## K6Be4O(CO3)6 (R-3)
hybrid DFT (HSE06) results
calculated direct band gap: 6.67 eV
calculated Eg (with SOC): 6.67 eV

## Eu3AlVS7 (P63)
DFT (r2SCAN) results
absolute value of the nuclear quadrupole coupling constant of vanadium: 2.02 MHz
position of the highest-frequency peak in the vanadium NQR spectrum: 0.433 MHz

## LaPtP (P-6m2)
DFT (r2SCAN) results
cell volume per atom: 21 Å³ per atom

## CsCoF4 (I4/mcm)
r2SCAN+U results
largest sphere-integrated spin magnetisation: 3.08 Bohr magnetons
mean spin-splitting energy over the uppermost 1 eV of the occupied bands: 0.010 eV
avg. spin splitting (CBM to CBM + 1 eV): 0.004 eV
ΔE (lowest non-altermagnetic order minus lowest altermagnetic order): 0.3 meV per magnetic atom